DFT-PBEsol predicts that tetragonal FeCaSrBaO6 [P42/mmc, tetragonal] has an energy of formation of -2.23 eV/atom.
HSE06+D3(BJ) predicts that C28H30O2S2 [P-1] (at 1 GPa) has a calculated band gap of 1.32 eV.
DFT-r2SCAN predicts that orthorhombic Na3ClI2 [Imm2, orthorhombic] (remark: doubtful) has a hole mass (harmonic mean over directions) of 1.972 m_e.
SevenNet-l3i5 (machine-learned potential) predicts that orthorhombic Ag2Zn5Al intermetallic [Pbam, orthorhombic] (under biaxial strain of +2% in the (010) plane) has a volume of 16.2 Å³/atom.
rSCAN gives orthorhombic ordered PbGe0.75Sn0.25 [Amm2, orthorhombic] (at 1 gigapascals) a calculated band gap of 0.00 eV.
PBEsol+U predicts that Li2CdSiSe3Te [Cm] has a hole mass (harmonic mean over directions) of 0.909 m_e.
PET-MAD-S 1.6 (machine-learned potential) gives orthorhombic Ag12Ga3Au intermetallic [Fmm2, orthorhombic] a shear modulus (Hill average) of 25.64 GPa, a Young's modulus (Hill average) of 69.91 GPa, a Poisson's ratio (Hill average) of 0.363, a longitudinal speed of sound in a polycrystal of 3.396 km/s, a transverse speed of sound in a polycrystal of 1.574 km/s and an elastic Debye temperature of 205.1 K.
DFT-HSE06 predicts that tetragonal Sc6AlN7 (scandium aluminum nitride) [I4/mmm, tetragonal] (at 6 gigapascals) has a calculated smallest direct gap of 0.940 eV.
N12 predicts that cubic CaTiIrAl intermetallic [F-43m, cubic] has a lowest optical phonon at the zone centre (negative if imaginary) of 146.5 cm⁻¹ and a birefringence (extraordinary less ordinary index) of 0.000.
rev-vdW-DF2 predicts that orthorhombic PbBrCl [Cmmm, orthorhombic] has a calculated smallest direct gap of 2.863 eV.
DFT-PBEsol predicts that hexagonal USi2 (uranium silicide) [P6/mmm, hexagonal] (remark: doubtful: the cell's symmetry or starting geometry may have kept it from a lower structure) has a density of states within about 0.2 eV of the Fermi level of 1.179 states/eV per atom and a mean Fermi velocity of 3.074 10⁵ m/s.
DFT-HSE06 predicts that Rb2HfCl4Br2 [C2/m] (on the lattice of Cs2HfCl4Br2) (remark: doubtful) has a hole mass (harmonic mean over directions) of 3.179 m_e.
DFT (LDA) predicts that orthorhombic CS2 [Cmce, orthorhombic] (under biaxial strain of -2.4% in the (001) plane) (remark: doubtful: it relaxed to a cell whose proportions differ from the given one's by over 8%) has a volume of 21.4 Å³/atom.
DFT-r2SCAN predicts that rhombohedral Lu2NO [R-3m, rhombohedral] (lattice parameters set to Sc2NO values) has a density of states within about 0.2 eV of the Fermi level of 0.192 states/eV per atom and a mean Fermi velocity of 9.706 10⁵ m/s.
DFT-HSE06 gives cubic SrZn5 intermetallic [F-43m, cubic] (lattice parameters set to SrAg5 values) a density of states within about 0.2 eV of the Fermi level of 0.418 states/eV per atom, an elastic constant C11 of 17.91 GPa, an elastic constant C12 of 31.09 GPa and an elastic constant C44 of -2.26 GPa.
r2SCAN+D3(BJ) predicts that trigonal Pt2VSe3Te3 [P3m1, trigonal] has a net moment of 0.18 μB/atom.
vdW-DF3-opt2 gives cyclododecasulfur (S) a calculated band gap of 2.02 eV. Experimentally, S (Fddd) has a band gap of 2.6 eV (300 K).
DFT-PBEsol gives tetragonal ordered Hf0.5Zr0.25Ti0.25O2 [P-42m, tetragonal] (under biaxial strain of -0.5% in the (001) plane) a static permittivity of 31.1.
DFT-r2SCAN gives Y2V2O7 [Fd-3m] (at 1.5 GPa) (remark: doubtful) a density of states within about 0.4 eV of the Fermi level of 0.464 states/eV per atom.
PET-MAD-S 1.6 (machine-learned potential) predicts that YPd2Al [P63/mmc] has a volume of 18.7 Å³/atom.
sX-LDA gives GdOCl [P4/nmm] a net moment of 2.33 μB/atom.
GFN1-xTB (tight binding) gives orthorhombic ordered Si0.5Ge0.5 [Pnnm, orthorhombic] a shear modulus (Hill average) of 39.03 GPa, a Young's modulus (Hill average) of 99.95 GPa, a Poisson's ratio (Hill average) of 0.281, a Vickers hardness (empirical estimate) of 5.893 GPa, a longitudinal speed of sound in a polycrystal of 5.956 km/s and a transverse speed of sound in a polycrystal of 3.289 km/s.
MS-B86bl gives TiGa7 [Fm-3m] (+1% biaxial strain in the (001) plane) a density of states within about 0.2 eV of the Fermi level of 0.522 states/eV per atom.
DFT-HSE06 predicts that a 2D form of TiS2 (titanium sulfide) (lattice parameters set to HfS2 values) has an electron affinity of 5.39 eV.